Calculated properties

- Si: silicon with 3 Au added and 1 Si removed, in charge state −1, structure 6f004b: PBEsol ΔE vs. initial structure 0.00 eV